## Pb3Se2Te (space group Immm), (100) surface, 6.7 Å film
DFT-PBE results
remark: doubtful: the k-mesh, or the interpolation on it, may be too coarse
surface energy: 0.43 J/m2

## HfSSe (space group #12), free-standing 2D crystal, 1-layer
optB88-vdW results
hole mass (harmonic mean over directions): 0.210 m_e